[DFT-PBEsol] Pd3PtSr2 (R-3m), neutral palladium vacancy, 24-atom cell, from the pure elements: E_form = 1.8 eV
[HSEsol] Zn3Zr16Hf2N3 (P1), close pair: D(E) averaged from about 0.4 eV below to about 0.4 eV above EF = 0.599 states/eV per atom
[PBEsol+DMFT] L21 AlMn2Ti: long-time d-shell moment in the paramagnet (maximum over sites) = 1.418 Bohr magnetons, highest instantaneous on-site magnetic moment of the d electrons = 2.352 Bohr magnetons, mass enhancement factor = 2.869
[WC] Mg2SeI2, substitutional antimony impurity at the selenium site in a sheet, 1 in 7: E_vac − E_VBM = 5.6 eV
[DFT-r2SCAN] MnCu14Zn (Amm2): D(E) averaged from about 0.4 eV below to about 0.4 eV above EF = 0.333 states/eV per atom, electron spin polarization in an energy window around EF = -14.74 %, maximum site-projected spin moment = 3.977 Bohr magnetons
[DFT-r2SCAN] Ti3GeO8 (Cmmm), neutral O vacancy (site 2 of 3), 24-atom cell: mean radial displacement of the defect's first coordination shell (positive outward) = 0.306 Å, max. displacement of host atoms = 0.402 Å
[DFT-r2SCAN] In5S7 (C2/m), (1 1 0)-oriented surface, 7.2 Å film: electron affinity (EA) = 5.0 eV
[DFT-PBEsol] Au6GeBi2 (P-3m1), (0001)-oriented surface, 11.6 Å film: work function Φ = 4.9 eV
[N12] Ag3Au7 (C2/m): volume = 17 Å3/atom
[PET-OMat-S (machine-learned potential)] Sn3Nb4 (I4/mmm) (remark: without LO-TO splitting): maximum zone-center phonon frequency (no LO-TO splitting) = 211 cm^-1
[DFT-r2SCAN] In4Cu2Sr3 (C2/m): lattice parameter along the a axis = 11.66 Å, unit cell dimension b = 4.744 Å, lattice constant c = 9.469 Å, volumetric mass density = 5.752 g/cm³, mean nearest-neighbour distance = 2.933 Å, β (conventional cell) = 110.6 deg
[HLE17] Al3Ra2BaSi3H3 (R3): median photon energy hν for optical transitions = 3.276 eV
[DFT-PBEsol] PdNa2O3 (C2/m): calculated largest energy gap near the Fermi level = 1.071 eV, calculated E_gap (HOMO-LUMO) = 1.071 eV
[HISS] 4Hb-tantalum disulfide: D(E) averaged from about 0.4 eV below to about 0.4 eV above EF = 0.419 states/eV per atom
[DFT-PBEsol] Cu2AuY3Mg3 (P31m), neutral antisite gold on the copper sublattice, 27-atom cell, from the pure elements: E_form = -1.6 eV
[DFT (LDA)] 21R-silicon carbide (remark: doubtful: it includes the strain energy of another functional's geometry): ΔHf = -0.3 eV per atom [measured: SiC (3C, F-43m): formation enthalpy = -62.7 kJ/mol (298 K)]
[DFT-PBEsol] Mg2V2O7 (C2/c), neutral O vacancy (site 3 of 4), 44-atom cell: calculated largest energy gap near the Fermi level = 1.967 eV, calculated E_gap (HOMO-LUMO) = 0.000 eV
[DFT-HSE06] RhMg2Ca (Pnma), (0 1 0)-oriented surface, 3.9 Å film: D(E) averaged from about 0.2 eV below to about 0.2 eV above EF = 0.375 states/eV per atom
[PBEsol+D3(BJ)] CuAlSTe (Cc), (010) surface, 15.9 Å film (remark: doubtful: it includes the strain energy of another functional's geometry): specific surface energy = 0.8 J m-2
[PET-MAD-S 1.6 (machine-learned potential)] CsAc2F7 (Cmmm), (100) surface, 15.5 Å film: specific surface energy = 0.4 J m-2
[optPBE-vdW] In8PAs3Sb4 (Pmm2): VRH shear modulus G = 20.36 GPa, modulus of elasticity (Hill average) = 52.48 GPa, νH = 0.289, hardness (Vickers, empirical estimate) = 3.074 GPa
[HSEsol] Al2Ru3Mo (P4/mmm), (1 1 0)-oriented surface, 6.3 Å film (remark: doubtful: it includes the strain energy of another functional's geometry): specific surface energy = 2.9 J m-2
[r²SCAN+D3(BJ)] titanium disulfide (C2/m), atomically thin sheet, 2 layers: electron affinity (EA) = 5.9 eV
[DFT-r2SCAN] Rh6CoNiAl8 (I4/mmm): volumetric mass density = 7.712 g/cm³, mean nearest-neighbour distance = 2.538 Å, lattice parameter along the a axis = 4.184 Å, lattice constant c = 23.39 Å, average nearest-neighbor distance around Co (CN = 8) = 2.490 Å, average nearest-neighbor distance around Ni (CN = 8) = 2.490 Å